DFT results

Crystal; Case; Functional; Remark; Energy (enthalpy) measured from the AbC AcB registry [meV per unit cell]; Interlayer separation measured between the facing planes of atoms [Å]
bilayer HfS2 (antiparallel, midway between AbC AcB and AbC BaC); at 1 GPa vertical pressure, sites listed from the bottom up, capitals for anions; LDA; not checked against measurements; 15.88; 2.853
180°-twisted SnSe2 bilayer with AbC CbA stacking; at 2 GPa vertical pressure, sites listed from the bottom up, capitals for anions; r2SCAN+rVV10; not checked against measurements; 208.37; 3.572
180°-twisted SnS2 bilayer with AbC CbA stacking; at 8 GPa vertical pressure, sites listed from the bottom up, capitals for anions; LDA; not checked against measurements; 531.99; 3.029
180°-twisted ZrSe2 bilayer with AbC CbA stacking; at 4 GPa vertical pressure, sites listed from the bottom up, capitals for anions; rev-vdW-DF2; "not checked against measurements; sensitive to the choice of valence shells"; 210.32; 3.171
180°-twisted HfSe2 bilayer with AbC CbA stacking; at 8 GPa vertical pressure, sites listed from the bottom up, capitals for anions; r2SCAN+rVV10; not checked against measurements; 353.86; 3.096